{"formula": "Ba2CaMg3", "sg": "P4/mmm", "case": "La_Ca center, 1 in 4", "xc": "rMS-RPBEl", "average DOS within approximately ±0.4 eV of the Fermi level [states/eV per atom]": 0.950}